La6SbAs3Se2 (C2, no. 5)
functional: r²SCAN
theoretical density: 6.123 g/cc
mean nearest-neighbour distance: 3.072 Å
lattice parameter a: 7.631 Å
b: 13.22 Å
lattice constant c: 7.624 Å
∠(a, c) of the conventional cell: 109.4 deg

Ba4N2ClI (R-3m, no. 166)
functional: r²SCAN
theoretical density: 5.153 g/cc
mean nearest-neighbour distance: 2.977 Å
lattice parameter a: 4.156 Å
lattice constant c: 47.81 Å
⟨d⟩ from the Ba site to its 3 NNs: 2.807 Å

ScMg3 (P63/mmc, no. 194)
functional: r²SCAN
theoretical density: 2.144 g/cc
mean nearest-neighbour distance: 3.151 Å
lattice parameter a: 6.434 Å
lattice constant c: 5.093 Å
⟨d⟩ from the Mg site to its 12 NNs: 3.184 Å

ScZn3AlO6 (R3m)
functional: r²SCAN
theoretical density: 4.922 g/cc
mean nearest-neighbour distance: 1.943 Å
lattice parameter a: 3.216 Å
lattice constant c: 41.13 Å
⟨d⟩ from the Al site to its 5 NNs: 1.869 Å

GaAl2Sb3 (Imm2)
functional: GGA-PBEsol
theoretical density: 4.683 g/cc
mean nearest-neighbour distance: 2.652 Å
lattice parameter a: 4.342 Å
b: 13.02 Å
lattice constant c: 6.133 Å
⟨d⟩ from the Sb site to its 4 NNs: 2.658 Å

Ru5Al (P-62m, no. 189)
functional: r²SCAN
theoretical density: 10.83 g/cc
mean nearest-neighbour distance: 2.659 Å
lattice parameter a: 4.673 Å
lattice constant c: 4.317 Å
⟨d⟩ from the Ru site to its 12 NNs: 2.680 Å

VIrAl2 (P4/mmm, no. 123)
functional: r²SCAN
theoretical density: 8.862 g/cc
mean nearest-neighbour distance: 2.676 Å
lattice parameter a: 3.893 Å
lattice constant c: 3.674 Å
⟨d⟩ from the Ir site to its 12 NNs: 2.702 Å

HfV2In4 (I4/mmm, no. 139)
functional: r²SCAN
theoretical density: 9.122 g/cc
mean nearest-neighbour distance: 2.828 Å
lattice parameter a: 6.982 Å
lattice constant c: 5.524 Å
⟨d⟩ from the In site to its 9 NNs: 2.877 Å